{"formula": "gas-phase dissociation TiCpMe → TiMe + Cp", "xc": "B2GP-PLYP-D3(BJ)//ωB97X-D3(BJ)", "remark": "not checked against measurements", "bond dissociation energy D_0 [eV]": 4.45}